{"compound": "niobium", "space_group": "Im-3m", "system": "(110) cleavage with H occupying interstitial sites on the fracture plane, 3.24 H atoms/nm² (1 per 4 primitive surface cells), charge-neutral supercell, cleaved between atomic layers 2.34 Å apart", "method": "PBEsol on rescaled r2SCAN geometries", "remark": "not checked against measurements", "change in the rigid work of separation per H atom (from the pure crystal's) [eV]": -0.13, "peak traction (in rigid separation, estimated at r2SCAN's peak opening) [GPa]": 28.7, "relative change in the peak traction (from the pure crystal's, estimated at r2SCAN's peak opening) [%]": 7.3}